Calculated properties

compound, space group, system, functional, remark, ΔE_f [eV]
InAl3N4, Cm, "neutral H interstitial, 32-atom cell, from the pure elements", PBEsol, -, 2.2
2H-tungsten diselenide, -, "neutral Wᵢ center, 24-site supercell, μ_Se at the Se-rich limit", PBE, doubtful: it includes the strain energy of another functional's geometry, 7.7
HfZrSe₄, "P-3m1, #164", "neutral Hf_Zr center, 24-atom supercell, elemental reference states", PBE+D3(BJ), -, 0.1
Zn₅S₄Se, "I-4, #82", "neutral v_Zn center (next to 3 S and 1 Se), 30-atom supercell, elemental reference states", PET-OMat-S+D3(BJ) (machine-learned potential), -, 3.9
La₄BiSb₃, "Pm-3m, #221", "neutral v_La center (next to 6 Sb), 32-atom supercell, elemental reference states", PBE, -, 5.4
CaCuO2, P4/mmm, "neutral Ca-on-Cu antisite, 32-atom cell, from the pure elements", r2SCAN, -, -2.7
Mg₂SnSiN₄, "I-4, #82", "neutral Si_Sn center, 32-atom supercell, elemental reference states", PBE, -, -2.8
MgCdZnO₃, "P3m1, #156", "neutral v_O center (next to 3 Cd and 3 Zn), 24-atom supercell, elemental reference states", MACE-MPA-0+D3(BJ) (machine-learned potential), -, 3.9
TlBiSeTe, "R3m, #160", "neutral v_Bi center, 28-atom supercell, elemental reference states", PBE, doubtful: it includes the strain energy of another functional's geometry, 2.3
BaTiO3, Amm2, "neutral O interstitial, 30-atom cell, from the pure elements", r2SCAN, doubtful: it includes the strain energy of another functional's geometry, 1.5
Al2AsP, P3m1, "neutral P vacancy, 36-atom cell, from the pure elements", PBEsol, doubtful: it includes the strain energy of another functional's geometry, 4.1
Ge₂SiC, "Cm, #8", "neutral v_Ge center (next to 4 Ge), 32-atom supercell, elemental reference states", optB88-vdW, doubtful: it includes the strain energy of another functional's geometry, -0.2
Li₄CaMgSi₂, "R3m, #160", "neutral v_Li center (next to 4 Li, 3 Mg and 3 Si), 32-atom supercell, elemental reference states", PBE, doubtful: it includes the strain energy of another functional's geometry, 0.3
NaCl-type rubidium iodide, -, "neutral v_Rb center, 32-site supercell, μ_I at the I-rich limit", PBE, -, 1.0
Sn₂Ge₇Si₇, "C2, #5", "neutral v_Ge center (site 1 of 4), 32-atom supercell, elemental reference states", PET-OMat-S (machine-learned potential), -, 2.7
Ge₂Si, "C2/m, #12", "neutral v_Ge center (next to 3 Ge and 1 Si), Ge-rich limit, 36-atom supercell under +0.5% (001) biaxial strain ({311} of the parent cubic lattice)", rSCAN, doubtful: it includes the strain energy of another functional's geometry, 3.1
WCrTe4, P-6m2, "neutral W-on-Te antisite (next to 3 Cr), 24-atom cell, from the pure elements", rev-vdW-DF2, -, 3.3
SnPt₂Se₆, "R-3, #148", "neutral Sn_Se center, 36-atom supercell, elemental reference states", PBE+D3(BJ), -, 0.5
CuInS₂ (copper indium sulfide), "P6₃/mmc, #194", "neutral Inᵢ center, 32-atom supercell, elemental reference states", PBEsol, doubtful, 0.1
willemite-II silicon nitride, "I-43d, #220", "neutral Nᵢ center, 28-site supercell, μ_N at the N-rich limit", rSCAN, doubtful: it includes the strain energy of another functional's geometry, 5.2
Ti₃IrSi₄, "Pm, #6", "neutral Si_Ir center, 32-atom supercell, elemental reference states", PBEsol, -, 2.3
La₂MnFeSi₂, "P-4m2, #115", "neutral v_Mn center, 24-atom supercell, elemental reference states", MACE-MPA-0 (machine-learned potential), -, 0.8
WSiC2, P63mc, "neutral Si interstitial, 32-atom cell, from the pure elements", PBEsol, -, 1.0
SrHfCu2Sb4, P4mm, "neutral Sr vacancy, 32-atom cell, from the pure elements", PBE, -, 2.9
Nb7MoN8, Pmm2, "neutral Nb vacancy (site 5 of 5), 32-atom cell, from the pure elements", PBEsol, -, 2.4
In₂Ga₃N₅, "R3m, #160", "neutral v_N center (site 5 of 5), 30-atom supercell, elemental reference states", LDA, doubtful: it includes the strain energy of another functional's geometry, 3.7
ZnO (zinc oxide), "Immm, #71", "neutral v_Zn center, -1% biaxial (110) strain, 32-atom supercell, O-rich conditions", MACE-MPA-0+D3(BJ) (machine-learned potential), -, 0.1
PtPdSi₂, "Pmn2₁, #31", "neutral Si_Pt center, (001) biaxial strain ε = +1.6% (indexed on the ordered crystal's axes), 32 atoms per cell, elemental reference states", PET-MAD-S 1.6 (machine-learned potential), -, 3.0
InGa3Al2N6, P3m1, "neutral In-on-N antisite (site 1 of 6), 36-atom cell, from the pure elements", PBE+D3(BJ), doubtful: it includes the strain energy of another functional's geometry, 6.8
NbMoS2Se2, P3m1, "neutral S-on-Nb antisite, under -0.8% of biaxial strain in the (0001) plane, 24-atom cell, from the pure elements", PBE, doubtful: it includes the strain energy of another functional's geometry, 4.8
TaWS₄, "P-6m2, #187", "neutral v_W center, 24-atom supercell, elemental reference states", PBE+rVV10L, doubtful: it includes the strain energy of another functional's geometry, 6.1
GaPb₃, "P6₃/mmc, #194", "neutral v_Ga center, 24-site supercell, μ_Ga at the Ga-rich limit", PBE, -, 0.1